Formula, Case, Theory, Remark, "Vacuum potential energy step change from the unmodified surface, relative to the deep-slab potential [eV]"
"hydroxylated α-Al2O3(0001) at 15.3 bridging OH per 100 Å², after replacing 0.7 OH per 100 Å² by Cl", 1.37 nm² surface cell, rev-vdW-DF2//r2SCAN+rVV10, -, 0.55
"initially bare Ge(100), with buckled dimers (p(2×2)), after adsorbing 3.1 Cl per nm²", 1.28 nm² cell, rev-vdW-DF2//r2SCAN+rVV10, r2SCAN+rVV10 missed its lab check on level shifts, 0.90
"AlN(10-10), with one F on each top Al and one H on each top N, after replacing 4.3 N per nm² by 3 F each", 0.93 nm² surface cell, r2SCAN+rVV10, "a rebuilt layer, which a real surface needn't reach", -2.10
initially bare rutile TiO2(110) surface at HF coverage of 1.7 nm⁻², 1.15 nm² surface cell, rev-vdW-DF2//r2SCAN+rVV10, "a rebuilt layer, which a real surface needn't reach; sensitive to the slab's thickness", 0.02
"MgO(111) (hydroxylated, initial bridging OH: 13.1 nm⁻², OH replaced by Cl: 9.8 nm⁻²)", 0.92 nm² surface cell, r2SCAN+rVV10, "a rebuilt layer, which a real surface needn't reach; this coverage is unstable against its neighbours, or a lower structure was missed", 4.24
"La2O3 (0001) facet (hexagonal phase, hydroxylated with OH, rearranged) after an areal HCl uptake of 5.0 nm⁻²", 1.20 nm² surface cell, RPBE//r2SCAN+rVV10, "a rebuilt layer, which a real surface needn't reach", 3.02
initially bare a-InGaZnO4 after replacement of 7.7 O/nm² with F (2 F per O replaced), 1.16 nm² surface cell, r2SCAN+rVV10, "a rebuilt layer, which a real surface needn't reach; one patch of a glass that a learned potential made", 1.25
"(010)-oriented α-phase MoO3 (initially adsorbate-free) with 2 F substituted per O removed, at 7.0 O removed per nm²", 1.29 nm² surface cell, r2SCAN+rVV10, "a rebuilt layer, which a real surface needn't reach; the slab may be too thin", -1.80
"hydroxylated monoclinic HfO2(-111) with 2.3 terminal and 2.3 bridging OH per nm², after adsorption of 1.5 HCl per nm²", 1.31 nm² surface cell, HSE06//r2SCAN+rVV10, -, 0.35
"initially bare InP(110), after adsorbing 4.1 F per nm²", 1.47 nm² cell, HSE06//r2SCAN+rVV10, "a rebuilt layer, which a real surface needn't reach; r2SCAN+rVV10 missed its lab check on level shifts", 0.08
"initially bare m-ZrO2(-111) at an oxygen replacement density of 1.5 nm⁻², with 2 Cl taking the place of each O", 1.33 nm² surface cell, r2SCAN+rVV10, -, 0.68
"β-Si3N4(0001) with 6.0 NH2 and 6.0 NH per nm², after adsorbing 5.3 HCl per nm²", 1.50 nm² cell, r2SCAN+rVV10, -, 1.45
"Si0.5Ge0.5(100)(2×1) with one H per dimer atom, after H-to-I exchange of 6.5 H/nm²", 1.23 nm² surface cell, HSE06//r2SCAN+rVV10, one random arrangement of the alloy; r2SCAN+rVV10 missed its lab check on level shifts, 0.77
"mixed H/I-terminated Si(100)-(2×1), made from the one-H-per-dimer-atom surface by replacing 1.7 H per nm² with I", 1.18 nm² surface cell, rev-vdW-DF2//r2SCAN+rVV10, r2SCAN+rVV10 missed its lab check on level shifts, 0.32
initially bare rutile-phase SnO2(110) with O replaced by Cl (2 Cl per O) at an areal density of 3.1 O nm⁻², 1.29 nm² surface cell, HSE06//r2SCAN+rVV10, sensitive to the slab's thickness, 0.37
initially bare wurtzite ZnO(10-10) with 8.9 × 10¹⁴ O cm⁻² replaced by S, 1.34 nm² surface cell, HSE06//r2SCAN+rVV10, "a rebuilt layer, which a real surface needn't reach", 0.83
"fluorinated bixbyite In2O3(111) with 3.4 μ-F per nm², after each of 3.4 O per nm² was exchanged for 2 F", 1.78 nm² surface cell, rev-vdW-DF2//r2SCAN+rVV10, "a rebuilt layer, which a real surface needn't reach", 0.30
"hydroxylated (0001) surface of α-quartz SiO2, initially with 9.7 geminal silanol groups nm⁻², after adsorbing 2.8 HCl nm⁻²", 1.44 nm² surface cell, HSE06//r2SCAN+rVV10, -, 0.48
"4H-SiC(0001), with one H on each top Si atom, after adsorbing 3.1 HCl per nm²", 0.98 nm² surface cell, RPBE//r2SCAN+rVV10, "a rebuilt layer, which a real surface needn't reach; on the hexagonally stacked one of this polytype's two terraces; r2SCAN+rVV10 missed its lab check on level shifts", 0.38
reconstructed clean β-Ga2O3(010) surface after replacement of 5.1 O atoms per nm² with 2 Br each, 1.37 nm² surface cell, RPBE//r2SCAN+rVV10, "a rebuilt layer, which a real surface needn't reach", 0.10
"bixbyite-type Y2O3(111) prehydroxylated with 3.1 OH/nm² in bridge sites, after uptake of 3.1 HF/nm²", 1.94 nm² surface cell, r2SCAN+rVV10, "a rebuilt layer, which a real surface needn't reach", -0.41
monolayer MoS2 with 2.9 × 10¹⁴ cm⁻² of its sulfur atoms replaced by oxygen, 1.40 nm² surface cell, HSE06//r2SCAN+rVV10, -, 0.33